First-principles data

Formula & System & Functional & Remark & Result \\
\hline
F-covered RuAl(110) at a coverage of 16.0 F atoms/nm², starting from the clean surface & reaction HF(g) → F(surface) + 1/2 H2(g), 1.00 nm² cell & rev-vdW-DF2//r2SCAN+rVV10 & r2SCAN+rVV10 missed its lab check; a rebuilt layer, which a real surface needn't reach; r2SCAN+rVV10's magnetism here may be an artefact & mean energy change of the reaction on going from zero to this coverage -1.32 eV \\
initially bare bixbyite In2O3(111) surface after replacement of 0.6 O/nm² with Br (2 Br per O replaced) & reaction O(surface) + Br2(g) → 2 Br(surface) + 1/2 O2(g), 1.78 nm² cell & HSE06//r2SCAN+rVV10 & not checked against measurements & mean energy change of the reaction on going from zero to this coverage -1.76 eV \\
AlN(0001) surface precovered with 3/4 ML NH2 and 1/4 ML NH3 atop Al, with 8.0 HF per nm² then adsorbed & reaction HF(g) → HF(surface, split or whole), 1.00 nm² cell & rev-vdW-DF2//r2SCAN+rVV10 & not checked against measurements; the polar slab has an unscreened field & mean energy change of the reaction on going from zero to this coverage -1.74 eV; avg. reaction energy, initial coverage 6.0 nm⁻², final coverage as stated -1.70 eV \\
hydroxylated anatase TiO2(001) with a terminal OH coverage of 4.7 per nm², in which 0.8 OH per nm² have been replaced by F & reaction OH(surface) + HF(g) → F(surface) + H2O(g), 1.28 nm² cell & rev-vdW-DF2//r2SCAN+rVV10 & not checked against measurements & mean energy change of the reaction on going from zero to this coverage -0.43 eV \\
initially bare amorphous Al2O3, after replacing 9.9 O per nm² by 2 F each & reaction O(surface) + 2 HF(g) → 2 F(surface) + H2O(g), 1.11 nm² cell & r2SCAN+rVV10 & not checked against measurements; a rebuilt layer, which a real surface needn't reach; one patch of a glass that a learned potential made; the slab may be too thin & mean energy change of the reaction on going from zero to this coverage -1.89 eV; avg. reaction energy, initial coverage 7.2 nm⁻², final coverage as stated -1.52 eV \\
initially unpassivated palladium (111) surface with hydrogen adsorbed to an areal density of 15.3 atoms/nm² & reaction H(g) → H(surface), 0.79 nm² cell & rev-vdW-DF2//r2SCAN+rVV10 & r2SCAN+rVV10 missed its lab check; its electronic state is in doubt; r2SCAN+rVV10's magnetism here may be an artefact & mean energy change of the reaction on going from zero to this coverage -2.91 eV \\
initially unpassivated aluminum (110) surface with sulfur adsorbed to an areal density of 17.8 atoms/nm² & reaction 1/2 S2(g) → S(surface), 0.90 nm² cell & RPBE//r2SCAN+rVV10 & r2SCAN+rVV10 missed its lab check; a rebuilt layer, which a real surface needn't reach & mean energy change of the reaction on going from zero to this coverage -2.07 eV; avg. reaction energy, initial coverage 13.3 nm⁻², final coverage as stated -1.70 eV \\
β-phase Si3N4(0001) with 6.0 NH2 and 6.0 NH per nm² and 4.0 HF per nm² adsorbed on it & reaction HF(g) → HF(surface, split or whole), 1.50 nm² cell & RPBE//r2SCAN+rVV10 & not checked against measurements & mean energy change of the reaction on going from zero to this coverage -0.90 eV; avg. reaction energy, initial coverage 2.7 nm⁻², final coverage as stated -0.84 eV \\
initially unpassivated copper (111) surface with chlorine adsorbed to an areal density of 18.2 atoms/nm² & reaction Cl(g) → Cl(surface), 0.66 nm² cell & r2SCAN+rVV10 & this method missed its lab check; a rebuilt layer, which a real surface needn't reach; r2SCAN+rVV10's magnetism here may be an artefact & mean energy change of the reaction on going from zero to this coverage -2.84 eV \\
Si0.5Ge0.5(100)-(2×1), one H on each dimer atom, with 0.8 H nm⁻² subsequently substituted by I & reaction H(surface) + HI(g) → I(surface) + H2(g), 1.23 nm² cell & HSE06//r2SCAN+rVV10 & r2SCAN+rVV10 missed its lab check on metals; one random arrangement of the alloy & mean energy change of the reaction on going from zero to this coverage -0.79 eV \\
initially unpassivated iridium (111) surface with bromine adsorbed to an areal density of 1.3 atoms/nm² & reaction Br(g) → Br(surface), 0.76 nm² cell & RPBE//r2SCAN+rVV10 & r2SCAN+rVV10 missed its lab check & mean energy change of the reaction on going from zero to this coverage -2.36 eV \\
initially clean amorphous HfO2 after adsorption of 15.1 HCl/nm² & reaction HCl(g) → HCl(surface, split or whole), 1.20 nm² cell & RPBE//r2SCAN+rVV10 & not checked against measurements; a rebuilt layer, which a real surface needn't reach; one patch of a glass that a learned potential made & mean energy change of the reaction on going from zero to this coverage -0.52 eV; avg. reaction energy, initial coverage 10.0 nm⁻², final coverage as stated -0.57 eV \\